Calculated properties

Zr₃S(010) surface (Cmcm, #63) by the study of adsorption in HSE06 (starting from r2SCAN's structures) -> Ead of H using HSE06 -1.36 eV
AgInTeSe (I212121), (012) surface by DFT (r2SCAN) (remark: on (012), C next to In, H to Se) -> CH₄ dissociated-state energy with the fragments next to each other (r2SCAN meta-GGA) 0.51 eV
Ca3La2YAg3F18 (P3) by PBE0 -> calculated VBM–CBM gap 6.09 eV
KAlO2 (Fd-3m), (311) surface by DFT (r2SCAN) (remark: perhaps lowered by a distortion) -> surface energy γ 1.15 J m-2
CdCr₂SeS₃ (Imm2, #44) by hybrid DFT (HSE06) -> calculated direct gap Eg^dir 1.87 eV
GaTi₄N₃(10-10) surface (P6₃/mmc, #194) by DFT (r2SCAN) -> electron work function 3.36 eV
LiCu₂P₂ (I4/mmm, #139) by DFT (r2SCAN) -> ρ_calc 4.61 g cm⁻³, energy relative to competing phases -20 meV/atom, cohesive energy 3.61 eV atom⁻¹, N(EF) 0.18 per eV per atom
V3GaN (Cmcm) by DFT-PBEsol -> ρ_calc 6.79 g cm⁻³, energy relative to competing phases -2 meV/atom, N(EF) 0.81 per eV per atom
Zr2Se (Pnnm), (310) surface by DFT (r2SCAN) -> surface energy γ 1.36 J m-2
HfTaN₂ (P4/mmm, #123) by r2SCAN+rVV10 -> magnetic moment 0.00 μB per atom
LaPdSb₂(112) surface (P4/nmm, #129) by DFT (r2SCAN) -> surface energy γ 0.81 J m-2
BiWSbO₆ (C2, #5) by r2SCAN+rVV10 -> ρ_calc 8.29 g cm⁻³, energy relative to competing phases 14 meV/atom, cohesive energy 5.27 eV atom⁻¹